DFT results

Q: What does hybrid DFT (HSE06) give for the strontium monofluorophosphate (0 0 1) surface (space group No. 14) (10.3 Å thick film)?
A: The IP is 7.9 eV.